r2SCAN shifted to the HSE06 gap run on TlSrF5 (C2/c, no. 15) finished: energy at which direct absorption first reaches 1 per micrometre = 5.71 eV, calculated offset of the absorption onset above the band gap = 0.56 eV, energy at which direct absorption first reaches 10 per micrometre = 6.35 eV, α_dir(589 nm) = 0.00 per μm, ideal solar cell efficiency η (thickness L = 0.5 μm, direct absorption) = 0.0 %
r2SCAN shifted to the HSE06 gap run on CdNbO3F (P21/m) finished: energy at which direct absorption first reaches 1 per micrometre = 5.51 eV, calculated offset of the absorption onset above the band gap = 0.18 eV, energy at which direct absorption first reaches 10 per micrometre = 5.81 eV, α_dir(589 nm) = 0.00 per μm, ideal solar cell efficiency η (thickness L = 0.5 μm, direct absorption) = 0.0 %
r2SCAN+rVV10 shifted to the HSE06 gap run on K2BiHCl6 (P1, no. 1) finished: energy at which direct absorption first reaches 1 per micrometre = 4.87 eV, calculated offset of the absorption onset above the band gap = 0.02 eV, energy at which direct absorption first reaches 10 per micrometre = 5.01 eV, α_dir(589 nm) = 0.00 per μm, ideal solar cell efficiency η (thickness L = 0.5 μm, direct absorption) = 0.0 %
r2SCAN+rVV10 shifted to the HSE06 gap run on ZnSbO2Br (P21/m, no. 11) finished: energy at which direct absorption first reaches 1 per micrometre = 4.24 eV, calculated offset of the absorption onset above the band gap = 0.69 eV, energy at which direct absorption first reaches 10 per micrometre = 4.29 eV, α_dir(589 nm) = 0.00 per μm, ideal solar cell efficiency η (thickness L = 0.5 μm, direct absorption) = 0.0 %
r2SCAN shifted to the HSE06 gap run on YTiO3F (C2/m) finished: energy at which direct absorption first reaches 1 per micrometre = 5.34 eV, calculated offset of the absorption onset above the band gap = 0.07 eV, energy at which direct absorption first reaches 10 per micrometre = 5.50 eV, α_dir(589 nm) = 0.00 per μm, ideal solar cell efficiency η (thickness L = 0.5 μm, direct absorption) = 0.0 %
r2SCAN+U shifted to the HSE06 gap run on K2MnV2O7 (P-421m, no. 113) finished: energy at which direct absorption first reaches 1 per micrometre = 3.48 eV, calculated offset of the absorption onset above the band gap = 0.01 eV, energy at which direct absorption first reaches 10 per micrometre = 4.23 eV, α_dir(589 nm) = 0.00 per μm, ideal solar cell efficiency η (thickness L = 0.5 μm, direct absorption) = 1.3 %
r2SCAN shifted to the HSE06 gap run on LiAg2PO4 (I-4, no. 82) finished: energy at which direct absorption first reaches 1 per micrometre = 3.52 eV, calculated offset of the absorption onset above the band gap = 0.73 eV, energy at which direct absorption first reaches 10 per micrometre = 5.80 eV, α_dir(589 nm) = 0.00 per μm, ideal solar cell efficiency η (thickness L = 0.5 μm, direct absorption) = 0.9 %
r2SCAN+rVV10 shifted to the HSE06 gap run on Rb4HgP2S8 (P-1, no. 2) finished: energy at which direct absorption first reaches 1 per micrometre = 3.40 eV, calculated offset of the absorption onset above the band gap = 0.20 eV, energy at which direct absorption first reaches 10 per micrometre = 3.88 eV, α_dir(589 nm) = 0.00 per μm, ideal solar cell efficiency η (thickness L = 0.5 μm, direct absorption) = 1.9 %